PBEsol run on Ti2RuNiBi2 in I-42d, on the lattice of Zr2RuNiBi2 finished: calculated lowest direct bandgap = 0.594 eV
HSE06 run on Ba2PdTe in R-3m finished: calculated lowest direct bandgap = 1.126 eV, Voigt–Reuss–Hill shear modulus = 15.27 GPa, aggregate Young's modulus Y (VRH) = 38.80 GPa, C11 = 46.51 GPa, C12 = 16.93 GPa, C13 = 20.51 GPa
DD-RSH-CAM run on Ga2O3 in Pnma finished: calculated lowest direct bandgap = 5.397 eV; vs measured: Ga2O3 (β, C2/m): smallest direct gap = 4.9 eV (ARPES)
N12-SX run on ZrSn2S6 in P-3m1 finished: calculated lowest direct bandgap = 2.453 eV